First-principles data

r²SCAN gives CoB (space group Cmcm) an energy of formation of -0.27 eV per atom. r2SCAN+rVV10 gives ZrPb3Li2Se6 (space group C2/m) an energy of formation of -1.06 eV per atom. r2SCAN+rVV10 gives Pd2Br6Cl (space group C2/c) an energy of formation of -0.27 eV per atom. r2SCAN+U+rVV10 gives MnCaTl2I6 (space group R3) an energy of formation of -1.04 eV per atom. r²SCAN predicts that PaGeO4Cl (space group C2/m) has an energy of formation of -2.68 eV per atom. r²SCAN predicts that HfZrTiAg (space group P4mm) has an energy of formation of -0.04 eV per atom. r²SCAN gives NiCoCr (space group Imm2) an energy of formation of 0.14 eV per atom. r²SCAN gives Sn3Ir2Ca2 (space group C2/m) an energy of formation of -0.58 eV per atom. r2SCAN+rVV10 gives C16H18N2O (space group P-1) an energy of formation of -0.10 eV per atom. r2SCAN+rVV10 gives PaSc3Na3Se8 (space group R-3m) an energy of formation of -1.78 eV per atom. r²SCAN gives Ga2Co7Sc3 (space group R-3m) an energy of formation of -0.30 eV per atom. r2SCAN+rVV10 predicts that ordered K2.5Li0.5As (space group P63/mmc) has an energy of formation of -0.52 eV per atom. r²SCAN gives AlCu2TeSe2 (space group Cmc21) an energy of formation of -0.45 eV per atom. r2SCAN+rVV10 gives C30H18F4 (space group P-1) an energy of formation of -0.12 eV per atom. r2SCAN+rVV10 gives Sn2InSe3 (space group Immm) an energy of formation of -0.46 eV per atom. r²SCAN gives AuAgSr4N (space group Cmcm) an energy of formation of -0.53 eV per atom. r²SCAN predicts that MnTiSb (space group P4/nmm) has an energy of formation of -0.40 eV per atom. r2SCAN+rVV10 predicts that C4H3BF2LiNO4 (space group Pnma) has an energy of formation of -1.28 eV per atom. r²SCAN gives WHfB2 (space group Amm2) an energy of formation of -0.70 eV per atom. r²SCAN gives AuPd2Ca5 (space group I4/mcm) an energy of formation of -0.64 eV per atom. r²SCAN predicts that In2CdIrRb (space group P4/mmm) has an energy of formation of -0.28 eV per atom. r²SCAN gives AlPt2Pd3 (space group Cmmm) an energy of formation of -0.48 eV per atom. r²SCAN predicts that MnSi4P4 (space group P1) has an energy of formation of -0.22 eV per atom. r2SCAN+rVV10 predicts that C2H7B7ClIP2 (space group P21/c) has an energy of formation of -0.14 eV per atom.